Computed values

r²SCAN+rVV10 gives Al$_2$Cl$_6$ adsorbed on silanol-terminated α-cristobalite SiO$_2$(101), 4.9 single (non-geminal) silanols per nm² (adsorbed as the whole molecule, 0.61 per square nanometre) (remark: partly dissociated, with a bond stretched by over 18%; at best metastable, as a reacted form is lower in r2SCAN+rVV10) a total Bader charge summed over the adsorbate atoms, net of nuclear charge of 0.04 e and an adsorption-induced change in vacuum level, ΔE$_{vac}$ of 0.64 eV.
r²SCAN+rVV10 gives SiMe3F adsorbed on bare CoSi2(111), ending in a Si-Co-Si trilayer (adsorbed as the whole molecule, 0.91 per square nanometre) a total Bader charge summed over the adsorbate atoms, net of nuclear charge of -0.05 e and a work function change upon adsorption of -0.47 eV.
r²SCAN+rVV10 predicts that C$_2$H$_2$(ads) on surface-fluorinated monoclinic-phase HfO$_2$($\bar{1}$11) with 18.3 F per 100 Å² (adsorbed as the whole molecule, 0.76 per square nanometre) (remark: the surface is metastable, as it has a lower form; some Bader basins are ill defined) has a total Bader charge summed over the adsorbate atoms, net of nuclear charge of 0.05 e.
rev-vdW-DF2 predicts that C2 adsorbed on Ru(0001) precovered with 3.9 CN per nm² (1.02 nm² cell) has a q$_{Bader}$(ads) of -0.87 e, an adsorption-induced work function change of 0.15 eV and a highest adsorbate normal-mode frequency (harmonic approximation) of 1242 cm-1.